Computed values

With PBEsol, we obtain for Zr₂RuRh (space group Amm2, orthorhombic) a transverse sound velocity v_t of the polycrystalline aggregate of 2.528 km s⁻¹ and a θ_D^el of 326.8 K.
Calculations on Ba₃RaF₈ (space group Pm3̄m, cubic) with PET-MAD-S 1.6 (machine-learned potential) yield a transverse sound velocity v_t of the polycrystalline aggregate of 2.228 km s⁻¹ and a θ_D^el of 271.7 K.
Calculations on LaBS₃ (space group P2₁/m, monoclinic) with PBEsol yield a transverse sound velocity v_t of the polycrystalline aggregate of 2.095 km s⁻¹ and a θ_D^el of 254.1 K.
Calculations on Ta₂Mo₄B₃C (space group Amm2, orthorhombic) with PBEsol yield a transverse sound velocity v_t of the polycrystalline aggregate of 3.587 km s⁻¹ and a θ_D^el of 528.6 K.
Calculations on Ca4PoTe3 (space group Pm-3m) with r²SCAN yield a transverse sound velocity v_t of the polycrystalline aggregate of 2.328 km s⁻¹ and a θ_D^el of 238.9 K.
With PET-OMat-S (machine-learned potential), we obtain for Zr₄Cu₄SiGe₃As₄ (space group I4̄2m, tetragonal) a transverse sound velocity v_t of the polycrystalline aggregate of 3.013 km s⁻¹ and a θ_D^el of 390.5 K.
With PBEsol, we obtain for CsMnVCl₆ (space group P312, trigonal) a transverse sound velocity v_t of the polycrystalline aggregate of 1.676 km s⁻¹ and a θ_D^el of 180.5 K.
Calculations on Mo₂Ru₃Ni (space group P6̄m2, hexagonal) with PBEsol yield a transverse sound velocity v_t of the polycrystalline aggregate of 3.238 km s⁻¹ and a θ_D^el of 452.1 K.
Calculations on Zr₄Rh₄InGa₃ (space group Imm2, orthorhombic) with PET-MAD-S 1.6 (machine-learned potential) yield a transverse sound velocity v_t of the polycrystalline aggregate of 2.224 km s⁻¹ and a θ_D^el of 287.7 K.
Calculations on TaTi₃V₆W₂ (space group R3m, rhombohedral) with PET-OMAD-S (machine-learned potential) yield a transverse sound velocity v_t of the polycrystalline aggregate of 2.016 km s⁻¹ and a θ_D^el of 275.3 K.
Calculations on Ir₃PtB₈ (space group Fmm2, orthorhombic) with PET-OMAD-S (machine-learned potential) yield a transverse sound velocity v_t of the polycrystalline aggregate of 2.343 km s⁻¹ and a θ_D^el of 372.7 K.
Calculations on Nb₆AgHg₃ (space group Amm2, orthorhombic) with r²SCAN yield a transverse sound velocity v_t of the polycrystalline aggregate of 2.050 km s⁻¹ and a θ_D^el of 257.9 K.
Calculations on Zn₂Cu₃NiSe₈ (space group Imm2, orthorhombic) with PET-OMat-S (machine-learned potential) yield a transverse sound velocity v_t of the polycrystalline aggregate of 1.829 km s⁻¹ and a θ_D^el of 226.6 K.
With PET-OMat-S (machine-learned potential), we obtain for CaPbMo2O8 (space group I-4) a transverse sound velocity v_t of the polycrystalline aggregate of 2.253 km s⁻¹ and a θ_D^el of 308.1 K.
With SevenNet-l3i5 (machine-learned potential), we obtain for Ba₃Be₃As₂PH₃ (space group R3, rhombohedral) a transverse sound velocity v_t of the polycrystalline aggregate of 2.491 km s⁻¹ and a θ_D^el of 311.7 K.
Calculations on Mo₂W₂Cr₉ (space group R3m, rhombohedral) with PET-OMat-S (machine-learned potential) yield a transverse sound velocity v_t of the polycrystalline aggregate of 2.579 km s⁻¹ and a θ_D^el of 367.5 K.
With PET-OMat-S (machine-learned potential), we obtain for Ni₂Cu₂Al₂In (space group Amm2, orthorhombic) a transverse sound velocity v_t of the polycrystalline aggregate of 2.163 km s⁻¹ and a θ_D^el of 305.6 K.
Calculations on FeCu3Sb4Te4 (space group Pm) with PET-OMat-S (machine-learned potential) (remark: not the ground state) yield a transverse sound velocity v_t of the polycrystalline aggregate of 1.525 km s⁻¹ and a θ_D^el of 165.8 K.
With MACE-MPA-0 (machine-learned potential), we obtain for NaMg2AlSeS3 (space group Cm) a transverse sound velocity v_t of the polycrystalline aggregate of 2.449 km s⁻¹ and a θ_D^el of 284.2 K.
With PET-MAD-S 1.6 (machine-learned potential), we obtain for ZrTa₇C₄ (space group P3m1, trigonal) a transverse sound velocity v_t of the polycrystalline aggregate of 2.929 km s⁻¹ and a θ_D^el of 402.1 K.
With SevenNet-0 (machine-learned potential), we obtain for Ti₃Sn₅O₁₆ (space group C2, monoclinic) a transverse sound velocity v_t of the polycrystalline aggregate of 3.464 km s⁻¹ and a θ_D^el of 508.4 K.
Calculations on Cd₃ZnTeSe₃ (space group Cm, monoclinic) with PBEsol yield a transverse sound velocity v_t of the polycrystalline aggregate of 1.757 km s⁻¹ and a θ_D^el of 194.1 K.
With PBEsol, we obtain for K₂PdTe₂ (space group Cmc2₁, orthorhombic) a transverse sound velocity v_t of the polycrystalline aggregate of 1.221 km s⁻¹ and a θ_D^el of 128.1 K.
With PET-OMat-S (machine-learned potential), we obtain for Pt₁₀InGa₅ (space group P2/m, monoclinic) a transverse sound velocity v_t of the polycrystalline aggregate of 1.761 km s⁻¹ and a θ_D^el of 235.8 K.
With MACE-MPA-0 (machine-learned potential), we obtain for Mn₄VPtC₂ (space group Immm, orthorhombic) (remark: doubtful: it relaxed to a cell whose proportions differ from the given one's by over 8%) a transverse sound velocity v_t of the polycrystalline aggregate of 3.063 km s⁻¹ and a θ_D^el of 465.8 K.
With r²SCAN, we obtain for Sc₂Fe₄SiGeC₂ (space group Amm2, orthorhombic) a transverse sound velocity v_t of the polycrystalline aggregate of 3.762 km s⁻¹ and a θ_D^el of 543.5 K.
Calculations on Cd₃HgSeS₃ (space group Amm2, orthorhombic) with PET-OMat-S (machine-learned potential) yield a transverse sound velocity v_t of the polycrystalline aggregate of 1.760 km s⁻¹ and a θ_D^el of 195.7 K.
With PET-OMat-S (machine-learned potential), we obtain for Ti₈Mn₂CoRh₅ (space group I4/mmm, tetragonal) a transverse sound velocity v_t of the polycrystalline aggregate of 2.501 km s⁻¹ and a θ_D^el of 346.1 K.
With PET-OMat-S (machine-learned potential), we obtain for Sc₄BiTeSe₂ (space group I4̄m2, tetragonal) a transverse sound velocity v_t of the polycrystalline aggregate of 2.284 km s⁻¹ and a θ_D^el of 264.5 K.
Calculations on Cu₂Al₂TeSeS₂ (space group P1, triclinic) with PET-MAD-S 1.6+D3(BJ) (machine-learned potential) yield a transverse sound velocity v_t of the polycrystalline aggregate of 2.588 km s⁻¹ and a θ_D^el of 313.5 K.
With PBEsol, we obtain for Ir₅Rh₄Co (space group P4/mmm, tetragonal) a transverse sound velocity v_t of the polycrystalline aggregate of 3.417 km s⁻¹ and a θ_D^el of 474.5 K.
With PET-OMat-S (machine-learned potential), we obtain for LiAg₃Cd₂Ge₂Se₆Te₂ (space group P1, triclinic) a transverse sound velocity v_t of the polycrystalline aggregate of 1.630 km s⁻¹ and a θ_D^el of 178.9 K.